First-principles data

formula  symmetry  case  theory  remark  result
gas-phase ion-pair formation e⁻ + Te(vinyl)2 → Te(vinyl)⁻ + C2H3⁺ + e⁻  -  -  B2GP-PLYP-D3(BJ)//ωB97X-D3(BJ)  not checked against measurements  minimum energy thermochemically required for the reaction at 0 K 9.30 eV
initially bare bixbyite In2O3(111), after replacing 5.1 O per nm² by S  -  periodic surface cell, 1.78 nm² in area  HSE06//r²SCAN+rVV10  -  highest occupied state of the slab's upper half relative to the vacuum level -7.11 eV; LUMO energy of the top half of the slab with respect to the vacuum level -4.08 eV
low-density a-InGaZnO4 model with ρ = 5.53 g·cm⁻³  -  Zn atom (bonded to 5 O at 1.94 to 2.18 Å), defect-free, melt-quenched sample 5  HSE06 on r²SCAN geometries  such values missed their lab check; a learned potential made the glass; the sign means little, as η is near 1  ⁶⁷Zn C_Q -19.1 MHz
a-InZnO (In:Zn = 1:5)  -  O atom (bonded to 4 Zn; 3.34 Å from the defect) at interstitial H (charge -1; as H on metal; nearest metals Zn at 1.6 Å, Zn at 1.7 Å, Zn at 2.7 Å, Zn at 2.8 Å and In at 2.8 Å)  HSE06 on r²SCAN geometries  such values missed their lab check; a learned potential made the glass; usually not the lowest form at this charge  oxygen-17 quadrupolar coupling C_Q 3.23 MHz
EtSH/NiAl(110) (clean surface)  -  undissociated, 1.08 molecules/nm²  vdW-DF2  the same calculation in r2SCAN+rVV10 missed its lab check  adsorption energy, negative when adsorption is favourable -0.31 eV
polar orthorhombic Hf0.5Zr0.5O2 (space group 29) with cation-site Fe at 6.25% and compensating O vacancies on 1.56% of the O sublattice  -  stress-free, single Hf15Zr15Fe2O63 special quasirandom structure, collective polarization reversal through the nonpolar tetragonal intermediate  HSE06 on r²SCAN+rVV10 geometries  the tetragonal structure is distorted  calculated electronic band gap (at the transition state) 3.9 eV
the gas-phase reaction TaCl3(OH)2 → TaCl2(OH)2 + Cl  -  -  PBE0-D3(BJ)  -  R(Ta-Cl_LG) in the reactant, LG = leaving group 2.375 angstrom; total Wiberg-Mayer bond index to the leaving ligand 0.79; relaxed stretching force constant of the bond being broken 169 N/m; total Bader charge of the departing ligand in the reactant complex -0.63 e; electronic dissociation energy to unrelaxed fragments 483 kJ/mol
clean NiSi(010) slab (Miller indices referred to the Pnma cell with b shortest)  -  Si atom (in CH3Cl2Si; bonded to C and 2 Cl, and to Si of the surface) of reacted SiMeCl3 (split into CH3Cl2Si (on Ni and Si) and Cl (on Si)), areal coverage of 0.89 per square nanometer  r²SCAN ΔSCF on r²SCAN+rVV10 geometries  not checked against measurements; the thin slab distorts; the surface is metastable, as it has a lower form; other products may be lower  core-level Si 2p3/2 binding-energy shift (relative to Si bonded to C and 3 Cl in gaseous SiMeCl3, after adding the adsorbate-free surface's work function) -3.06 eV; initial-state part of the Si 2p3/2 shift (relative to Si bonded to C and 3 Cl in gaseous SiMeCl3, after adding the adsorbate-free surface's work function) -0.58 eV; final-state (screening) part of the Si 2p3/2 shift (relative to Si bonded to C and 3 Cl in gaseous SiMeCl3, after adding the adsorbate-free surface's work function) -2.48 eV
TaN  P-6m2  interstitial Co  r²SCAN  -  Bader charge on Co -0.44 e; magnetic moment on the Co atom 0.37 μ_B; Ω_rel 13.2 Å^3; shortest Co-N interatomic distance 1.86 angstrom; shortest Co-Ta interatomic distance 2.33 angstrom
CHCHCH adsorbed on RhSi(011) (MnP type, b < a < c setting) with Si termination  -  -  optB88-vdW//rev-vdW-DF2  the same calculation in rev-vdW-DF2 missed its lab check  reaction energy of formation from gaseous CH4 and gaseous H2 3.04 eV
4H-SiC  P63mc  F on C's site next to a vacancy of Si, in its lowest form at each charge  HSE  it may have changed its form; not checked against measurements  (0/-1) charge transition level above the VBM at +2% biaxial strain in the (001) plane 1.940 eV
SrZnSi  P63/mmc, no. 194  DFT-r2SCAN optimised crystal structure  LAK + Boltzmann transport with a constant mean free path  the same calculation in r2SCAN missed its lab check; the mean Hall coefficient's sign depends on the scattering that is assumed; may not be converged; so anisotropic that a polycrystal's value can lie far from the mean  low-field Hall coefficient R0 for H ∥ a at T = 295 K -31.4 ×10⁻¹⁰ m³/C; ordinary Hall coefficient R0 in the low-field limit (T = 295 K, H ∥ c, negative for electrons) 4.58 ×10⁻¹⁰ m³/C; ordinary Hall effect (OHE) coefficient averaged over orientations at 295 K (weak field, negative for electrons) -19.4 ×10⁻¹⁰ m³/C